{"formula": "MoW2N3", "sg": "R32", "xc": "DFT (r2SCAN)", "density of states within about 0.4 eV of the Fermi level [states/eV per atom]": 0.532}
{"formula": "4H-Ag", "sg": "P63/mmc", "case": "(0001) surface, 11.7 Å film", "xc": "SCC-DFTB (tight binding)", "density of states within about 0.2 eV of the Fermi level [states/eV per atom]": 0.361}